First-principles data

Task: estimate the DFT (r2SCAN) result for Ti5Mo [P4/mmm].
Answer: R(450 nm) 50 %, R(550 nm) 49 %, R(633 nm) 53 % and R(650 nm) 54 %

Q: What does DFT (r2SCAN) give for BaPt2Ge [Pnma]?
A: The R(450 nm) is 46 %, the R(550 nm) is 53 %, the R(633 nm) is 57 % and the R(650 nm) is 56 %.

Q: What does DFT (r2SCAN) give for Sm3Ru2Ge4 [C2/m]?
A: The R(450 nm) is 44 %, the R(550 nm) is 45 %, the R(633 nm) is 47 % and the R(650 nm) is 47 %.

Task: estimate the DFT (r2SCAN) result for CoPt2 [I4/mmm].
Answer: R(450 nm) 65 %, R(550 nm) 69 %, R(633 nm) 72 % and R(650 nm) 72 %

Task: estimate the DFT (r2SCAN) result for Fe₂CrAl [P4mm].
Answer: R(450 nm) 54 %, R(550 nm) 57 %, R(633 nm) 58 % and R(650 nm) 57 %

Q: What does DFT (r2SCAN) give for C15 NaPt₂ [Fd3̄m]?
A: The R(450 nm) is 64 %, the R(550 nm) is 75 %, the R(633 nm) is 74 % and the R(650 nm) is 73 %.

Q: What does DFT (r2SCAN) give for K₂Mg₅Pb₃ [I4/mmm]?
A: The R(450 nm) is 58 %, the R(550 nm) is 56 %, the R(633 nm) is 56 % and the R(650 nm) is 56 %.

Q: What does DFT (r2SCAN) give for W₃Rh₂Ir₃ [Immm]?
A: The R(450 nm) is 65 %, the R(550 nm) is 63 %, the R(633 nm) is 64 % and the R(650 nm) is 65 %.

Q: What does DFT (r2SCAN) give for Mg₂Ag₇Al₂ [Imm2]?
A: The R(450 nm) is 72 %, the R(550 nm) is 69 %, the R(633 nm) is 68 % and the R(650 nm) is 68 %.

Task: estimate the r2SCAN+rVV10 result for SrAu₃Bi₃ [P6₃/m].
Answer: R(450 nm) 57 %, R(550 nm) 56 %, R(633 nm) 59 % and R(650 nm) 58 %

Task: estimate the DFT (r2SCAN) result for double hexagonal close-packed Ce [P6₃/mmc].
Answer: R(450 nm) 72 %, R(550 nm) 74 %, R(633 nm) 70 % and R(650 nm) 69 %

Task: estimate the DFT (r2SCAN) result for Ba₂SrMg [P4mm].
Answer: R(450 nm) 49 %, R(550 nm) 53 %, R(633 nm) 59 % and R(650 nm) 60 %